Calculated properties

Q: What does r2SCAN give for Si diffusion along the Σ3 (110) twist grain boundary in bcc Mo (remark: this method missed its lab check)?
A: The ΔE for moving the solute from its most stable bulk Mo site to the segregation site (negative = downhill) is -0.13 eV.